Computed values

## LaNiGe (P63/mmc, #194)
MGGAC results
calculated energy band gap: 0.00 eV